DFT results

r2SCAN on r2SCAN+rVV10 geometries gives a surface Zn atom (bonded to 3 O, and to Cl of the adsorbate; 0.2 Å below the adsorbate-free surface's top heavy atom; one of 2 alike) beside reacted BCl3 (split into BCl2 (on O and Zn) and Cl (on Zn)) on bare wurtzite ZnO(10-10) (coverage 0.75 per nm²) (remark: other products may be lower) a ground-state QTAIM charge of Zn of 1.24 e, a Bader charge on Zn in the core-hole state, including the charge of the hole of 1.82 e and an initial-state Zn 2p3/2 CLS range over like atoms (max − min) of 0.31 eV.